formula, space group, case, method, remark, result
β-Ga₂O₃, "C2/m, No. 12", "Oᵢ-Oᵢ pair, charge -2", DFT-r2SCAN, -, mean Bader charge on 2 O atoms at 0.7 Å from the defect centre -0.70 e; mean Bader charge on 2 Ga atoms at 2.3 Å from the defect centre 1.95 e; mean Bader charge on 2 O atoms at 2.4 Å from the defect centre -1.30 e; mean Bader charge on 2 Ga atoms at 2.4 Å from the defect centre 2.00 e; mean Bader charge on 2 O atoms at 2.7 Å from the defect centre -1.30 e; mean Bader charge on 2 O atoms at 2.9 Å from the defect centre -1.30 e
clean α-Al₂O₃(0001) slab, -, "surface O atom (bonded to 5 Al; 2.2 Å below the adsorbate-free surface's top heavy atom; one of 2 alike) beside reacted AlEt3 (split into C2H5Al (on O) and 2 × C2H5 (on Al)), coverage 0.73 per nm²", r2SCAN on r2SCAN+rVV10 geometries, other products may be lower, "Bader effective charge of oxygen in the ground state -1.70 e; net Bader charge of the core-ionized oxygen atom, core-hole charge included -0.99 e; range of initial-state O 1s core-level shifts among like atoms (max − min) 0.12 eV"
(-111)-oriented monoclinic HfO₂ after surface hydroxylation (2.3 × 10¹⁴ terminal and 2.3 × 10¹⁴ bridging OH groups/cm²), -, "surface O atom (bonded to 3 Hf, and to Si of the adsorbate; 1.2 Å below the adsorbate-free surface's top heavy atom) beside intact adsorbed Si2H6, coverage 0.76 per nm²", r2SCAN on r2SCAN+rVV10 geometries, -, "Bader effective charge of oxygen in the ground state -1.51 e; net Bader charge of the core-ionized oxygen atom, core-hole charge included -0.92 e"
"Mo(110), with half a layer of O in threefold hollows (2×1)", -, "surface O atom (bonded to 3 Mo, and to W of the adsorbate; 0.1 Å above the adsorbate-free surface's top heavy atom; one of 2 alike) beside the adsorbed product of the step WF6 → WF5* + F*, coverage 0.89 per nm²", r2SCAN on r2SCAN+rVV10 geometries, the product may have lower forms, "Bader effective charge of oxygen in the ground state -1.17 e; net Bader charge of the core-ionized oxygen atom, core-hole charge included -0.79 e; range of initial-state O 1s core-level shifts among like atoms (max − min) 0.07 eV"
(2×2) phase of fcc-site O on Ir(111) at 1/4 ML coverage, -, "O atom (bonded to O, and to Ir of the surface) of intact adsorbed O2, coverage 0.98 per nm²", r2SCAN on r2SCAN+rVV10 geometries, -, "Bader effective charge of oxygen in the ground state -0.35 e; net Bader charge of the core-ionized oxygen atom, core-hole charge included -0.28 e; Bader electron gain ΔN of the adsorbate in response to core ionization (overestimates the transferred charge) 0.83"
α-cristobalite SiO₂(101) slab with single (Q3) silanols at a coverage of 4.9 nm⁻², -, "O atom (in CH4InO; bonded to H and In; accepting an H bond from O) of the adsorbed product of the step O-InMe2* + H2O → O-InMe(OH)* + CH4 (earlier: InMe3 binds at O-H and loses Me as CH4), coverage 0.61 per nm²", r2SCAN on r2SCAN+rVV10 geometries, the product may have lower forms, "Bader effective charge of oxygen in the ground state -1.25 e; net Bader charge of the core-ionized oxygen atom, core-hole charge included -0.93 e; Bader electron gain ΔN of the adsorbate in response to core ionization (overestimates the transferred charge) 0.15"
hydroxylated monoclinic ZrO₂(-111) surface (4.5 bridging OH/nm²), -, "O atom (in C2F3O2; bonded to C; accepting 2 H bonds from O) of reacted CF3COOH (split into C2F3O2 (on Zr) and H (on O)), coverage 0.75 per nm²", r2SCAN on r2SCAN+rVV10 geometries, other products may be lower, "Bader effective charge of oxygen in the ground state -1.20 e; net Bader charge of the core-ionized oxygen atom, core-hole charge included -0.69 e; Bader electron gain ΔN of the adsorbate in response to core ionization (overestimates the transferred charge) 0.19"
indium gallium zinc oxide InGaZnO₄, "P2/m, No. 10", "N_O-Si_Ga pair, Ga and Zn ordered in rows, charge +2, on the O site with 2 Ga at 1.90 Å and 2 Zn at 1.99 to 2.34 Å", DFT-r2SCAN, -, Bader charge of one O atom 1.5 Å from the defect center -1.00 e; Bader charge of one O atom 2.1 Å from the defect center -1.44 e; mean Bader charge on 2 O atoms at 2.2 Å from the defect centre -1.50 e; Bader charge of one Ga atom 2.6 Å from the defect center 1.89 e; Bader charge of one Zn atom 2.7 Å from the defect center 1.31 e; Bader charge of one Zn atom 2.8 Å from the defect center 1.31 e
"hydroxylated rutile SnO2(110), with 4.7 terminal OH and 4.7 bridging OH per nm²", -, "surface O atom (bonded to H and Sn, and to Hf of the adsorbate; 0.1 Å above the adsorbate-free surface's top heavy atom) beside the adsorbed product of the step O-H* + HfCl4 → O-HfCl3* + HCl, coverage 0.78 per nm²", r2SCAN on r2SCAN+rVV10 geometries, the product may have lower forms, "Bader effective charge of oxygen in the ground state -1.29 e; net Bader charge of the core-ionized oxygen atom, core-hole charge included -1.00 e"